Simulation summary

1. AlGa4PSb4 in Cm: r²SCAN lattice parameter a 7.367 angstrom, cell length b 4.256 angstrom, cell parameter along the c axis 17.55 angstrom, density ρ 5.022 g/cm^3, mean nearest-neighbour distance 2.566 angstrom, average bond length from P to its 4 closest atoms 2.497 angstrom
2. MgO in Ibam, P_O (site 2 of 3), 1/24 substitution: r²SCAN lattice parameter a 6.195 angstrom, cell length b 21.55 angstrom, cell parameter along the c axis 4.246 angstrom, average bond length at the dopant site (5 nearest neighbors) 2.345 angstrom, relative change in volume per atom 4.526 %
3. ZrB2 in P-3m1, Mo_Zr, 1/18 substitution: r²SCAN lattice parameter a 3.158 angstrom, cell parameter along the c axis 3.538 angstrom, average bond length at the dopant site (12 nearest neighbors) 2.520 angstrom, relative change in volume per atom -0.958 %
4. FeCu2GeSe4 in Fmm2, Zn_Cu, 1/8 substitution: PBEsol lattice parameter a 7.844 angstrom, cell length b 7.860 angstrom, cell parameter along the c axis 11.01 angstrom, average bond length at the dopant site (4 nearest neighbors) 2.438 angstrom, relative change in volume per atom 1.175 %
5. Y8Pt3PSe4 in R-3m: r²SCAN lattice parameter a 8.049 angstrom, cell parameter along the c axis 20.80 angstrom
6. Zn7CdSe2Te6 in Pmm2: r²SCAN lattice parameter a 4.286 angstrom, cell length b 8.585 angstrom, cell parameter along the c axis 12.09 angstrom
7. Pd3RhAs8 in R-3, Pt_Pd, 1/6 substitution: r²SCAN lattice parameter a 8.475 angstrom, cell parameter along the c axis 10.44 angstrom, average bond length at the dopant site (6 nearest neighbors) 2.516 angstrom, relative change in volume per atom -0.083 %
8. GaIn6As7 in Cm, Se_As (site 3 of 7), 1/21 substitution: r²SCAN lattice parameter a 7.426 angstrom, cell length b 4.308 angstrom, cell parameter along the c axis 24.59 angstrom, average bond length at the dopant site (4 nearest neighbors) 2.745 angstrom, relative change in volume per atom 0.988 %
9. Pt2YCa in Fm-3m: r²SCAN lattice parameter a 6.929 angstrom, density ρ 10.36 g/cm^3, mean nearest-neighbour distance 3.000 angstrom, shortest interatomic distance 3.000 angstrom
10. Ga2S2Te in I41md, Cl substituting for S, 1 in 12: r²SCAN lattice parameter a 7.163 angstrom, cell parameter along the c axis 10.31 angstrom, average bond length at the dopant site (3 nearest neighbors) 2.874 angstrom, relative change in volume per atom 1.491 %
11. ordered Hf0.75Zr0.25O2 in I-42m, Sc_Zr, 1/5 substitution: r²SCAN lattice parameter a 5.074 angstrom, cell parameter along the c axis 10.38 angstrom, average bond length at the dopant site (4 nearest neighbors) 2.084 angstrom, relative change in volume per atom -0.038 %
12. stannite ZnCu2GeSe4, Co_Ge, 1/4 substitution: r²SCAN lattice parameter a 5.558 angstrom, cell parameter along the c axis 11.18 angstrom, average bond length at the dopant site (4 nearest neighbors) 2.355 angstrom, relative change in volume per atom -0.879 %
13. Fr3TeSe in P3, Cl_Se, 1/6 substitution: PBEsol lattice parameter a 9.552 angstrom, cell parameter along the c axis 6.054 angstrom, mean nearest-neighbor distance d_NN of the dopant site 3.473 angstrom, relative change in volume per atom -0.493 %
14. CrV, (010)-oriented slab, approximately 10 Å thick, {110} in cubic notation: PBEsol lattice parameter a 2.877 angstrom, cell length b 4.000 angstrom, mean nearest-neighbour distance 2.447 angstrom, separation of the outermost nuclei along the surface normal 8.336 angstrom
15. Co2Sc2Si in P-1: r²SCAN lattice parameter a 5.018 angstrom, cell length b 5.050 angstrom, cell parameter along the c axis 7.013 angstrom
16. In4Zn3AgBa2 in C222, Ga_In (site 2 of 3), 1/12 substitution: PBEsol lattice parameter a 6.655 angstrom, cell length b 6.690 angstrom, cell parameter along the c axis 11.12 angstrom, average bond length at the dopant site (4 nearest neighbors) 2.651 angstrom, relative change in volume per atom -0.971 %